Co7Pt (space group Fm-3m)
functional: r²SCAN
formation energy: -0.04 eV/atom

ordered ScTiSi0.75Ge0.25 (space group I4mm, no. 107)
functional: r²SCAN
formation energy: -0.76 eV/atom

Al2BP2As (space group P3m1, no. 156)
functional: TM
remark: doubtful: it includes the strain energy of another functional's geometry
formation energy: -0.23 eV/atom

Au4Pd2Ca (space group I4/mmm, no. 139)
functional: DFT-LDA
remark: doubtful: it includes the strain energy of another functional's geometry
formation energy: -0.40 eV/atom

EuZn2SiGe (space group Cmcm)
functional: HSE
remark: doubtful: it includes the strain energy of another functional's geometry
formation energy: -0.36 eV/atom

Sn3Ni2RhSc3 (space group P-62m, no. 189)
functional: PET-OMat-S (machine-learned potential)
formation energy: -0.71 eV/atom

ordered Ta0.5Nb0.5C (space group I4_1/amd, no. 141)
functional: PET-OMAD-S (machine-learned potential)
formation energy: -0.66 eV/atom

Sr3Al2As4 (space group C2/m)
functional: rMS-RPBEl
remark: doubtful: it includes the strain energy of another functional's geometry
formation energy: -0.94 eV/atom

RhGeO4 (space group Cmmm, no. 65)
functional: GGA-PBEsol
formation energy: -1.30 eV/atom

InAlRhIrFe2Hf2 (space group I2_12_12_1, no. 24)
functional: r²SCAN
formation energy: -0.53 eV/atom

ordered Al0.625Ga0.375P0.5As0.5 (space group P1, no. 1)
functional: r²SCAN
formation energy: -0.21 eV/atom

AlNiIrY2 (space group Imm2, no. 44)
functional: vdW-DF2
remark: doubtful: it includes the strain energy of another functional's geometry
formation energy: -0.82 eV/atom

AlW2V3 (space group P4/mmm, no. 123)
functional: r2SCAN+D3(BJ)
formation energy: -0.14 eV/atom

ordered Mg0.4Cd0.6S0.4Se0.6 (space group Cm, no. 8)
functional: MS-B86bl
remark: doubtful: it includes the strain energy of another functional's geometry
formation energy: -0.88 eV/atom

Pd2Ta (space group I4/mmm, no. 139)
functional: DFT-LDA
remark: doubtful: it includes the strain energy of another functional's geometry
formation energy: -0.45 eV/atom

In2Ta3Se6 (space group R32, no. 155)
functional: DFT-LDA
remark: doubtful: it includes the strain energy of another functional's geometry
formation energy: -0.71 eV/atom

AlPt2Hf2Sb (space group I-42d, no. 122)
functional: r2SCAN+D3(BJ)
formation energy: -1.10 eV/atom

Hf3Nb3Sn2 (space group R-3)
functional: MACE-MPA-0 (machine-learned potential)
formation energy: -0.24 eV/atom

AlScY4O9 (space group P2_1/c, no. 14)
functional: MACE-MPA-0+D3(BJ) (machine-learned potential)
formation energy: -3.62 eV/atom

Mo2TaTi (space group Cmcm, no. 63)
functional: SevenNet-0 (machine-learned potential)
formation energy: -0.34 eV/atom

Ga3In2P3S3 (space group Pmm2, no. 25)
functional: r²SCAN
formation energy: -0.60 eV/atom

Ti4Zr2HfN7 (space group R3m, no. 160)
functional: GGA-PBEsol
formation energy: -1.88 eV/atom

tribarium silicate (space group P-43m, no. 215)
functional: GGA-PBEsol
formation energy: -2.84 eV/atom

Rh3Ti2Y (space group P4/mmm, no. 123)
functional: r2SCAN+SOC
remark: doubtful: it includes the strain energy of another functional's geometry
formation energy: -0.83 eV/atom

Pd2S3 (space group Pmmn)
functional: rVV10
formation energy: -0.32 eV/atom

TiWSi2C4 (space group P3m1, no. 156)
functional: N12
remark: doubtful: it includes the strain energy of another functional's geometry
formation energy: 0.10 eV/atom

Hf2PdGe2 (space group P4/mbm)
functional: r2SCAN+SOC
formation energy: -0.70 eV/atom

TlLa2NaSe4 (space group P2/m, no. 10)
functional: WC
formation energy: -1.61 eV/atom

ordered TiTa1.5Nb0.5Mo5 (space group Pmmm, no. 47)
functional: r²SCAN
formation energy: -0.13 eV/atom

ordered VMo0.5W0.5Pd4 (space group I4/mmm, no. 139)
functional: GGA-PBEsol
formation energy: -0.19 eV/atom

Ga2AgAu2Sc (space group P-3m1, no. 164)
functional: r²SCAN
formation energy: -0.47 eV/atom

Rh5Cr2V (space group I4/mmm, no. 139)
functional: SevenNet-0 (machine-learned potential)
formation energy: -0.20 eV/atom